DFT results

r2SCAN predicts that K2 O8 S1 Se1 (P1) has a G_Hill of 10.36 GPa, a modulus of elasticity (Hill average) of 26.46 GPa, a mixing enthalpy with respect to P-1 KSO₄ and P-1 KSeO₄ of 2.782 meV per atom, a ν_VRH of 0.277, a polycrystalline longitudinal sound velocity of 3.502 km s⁻¹ and a polycrystalline transverse sound velocity of 1.946 km s⁻¹.

PET-MAD-S 1.6+D3(BJ) (machine-learned potential) gives Ag2 Al2 Se3 Te1 (C2) a G_Hill of 16.44 GPa, a modulus of elasticity (Hill average) of 44.77 GPa, a maximum zone-centre phonon frequency ω_max of the modelled cell of 353.3 cm^-1, a mixing enthalpy with respect to I-42d AgAlTe₂ and I-42d AgAlSe₂ of 9.071 meV per atom, a ν_VRH of 0.362 and a polycrystalline longitudinal sound velocity of 3.838 km s⁻¹.

PBEsol gives ScIn2AlGaN5 (Cm) a G_Hill of 62.64 GPa, a modulus of elasticity (Hill average) of 165.9 GPa, a maximum zone-centre phonon frequency ω_max of the modelled cell of 681.0 cm^-1, a mixing enthalpy with respect to Cm ScIn₂Ga₂N₅ and Cm ScIn₂Al₂N₅ of 0.440 meV per atom, a ν_VRH of 0.324 and a polycrystalline longitudinal sound velocity of 6.596 km s⁻¹.

PBEsol predicts that Cl3 F1 Rb2 V1 (Immm) (remark: not the ground state) has a G_Hill of 13.32 GPa, a modulus of elasticity (Hill average) of 34.85 GPa, a highest spin moment of any atom of 2.316 Bohr magnetons, a ν_VRH of 0.308, a polycrystalline longitudinal sound velocity of 3.756 km s⁻¹ and a polycrystalline transverse sound velocity of 1.980 km s⁻¹.

MACE-MPA-0 (machine-learned potential) gives Ir1 Rh2 Ti3 (P4/mmm) a G_Hill of 54.87 GPa, a modulus of elasticity (Hill average) of 150.5 GPa, a C11 of 286.2 GPa, a C12 of 122.8 GPa, a C13 of 163.8 GPa and a C33 of 285.5 GPa.

PET-OMat-S (machine-learned potential) predicts that Ag2 Fe5 Ni1 Pt2 (Pmm2) has a G_Hill of 85.72 GPa, a modulus of elasticity (Hill average) of 212.8 GPa, a maximum zone-centre phonon frequency ω_max of the modelled cell of 260.0 cm^-1, a ν_VRH of 0.241, a polycrystalline longitudinal sound velocity of 4.620 km s⁻¹ and a polycrystalline transverse sound velocity of 2.698 km s⁻¹.

MACE-MPA-0 (machine-learned potential) gives SrSiO3 (Pna21) a G_Hill of 19.85 GPa, a modulus of elasticity (Hill average) of 54.02 GPa, a ν_VRH of 0.361, a polycrystalline longitudinal sound velocity of 5.432 km s⁻¹, a polycrystalline transverse sound velocity of 2.535 km s⁻¹ and a Debye temperature (elastic) of 326.7 K.

PET-OMat-S (machine-learned potential) gives Nb1 O4 V1 (C2/m) a G_Hill of 54.42 GPa, a modulus of elasticity (Hill average) of 146.1 GPa, a ν_VRH of 0.342, a polycrystalline longitudinal sound velocity of 7.288 km s⁻¹, a polycrystalline transverse sound velocity of 3.568 km s⁻¹ and a Debye temperature (elastic) of 501.6 K.